Simulation summary

At the PBEsol ΔSCF on r2SCAN+rVV10 geometries level, a surface Hf atom (bonded to 5 O and N, and to S of the adsorbate; 1.2 Å below the adsorbate-free surface's top heavy atom) beside intact adsorbed EtSH on amine-functionalized monoclinic HfO2(001) bearing 3.8 bridging NH2 and 3.8 bridging OH groups per square nanometer (coverage 0.95 per nm²) (remark: its lab check passed, but had no case like this; the surface is metastable, as it has a lower form; less sure for a transition metal in a compound) shows a Hf 4f7/2 binding energy shift relative to the substrate peak of -0.19 eV.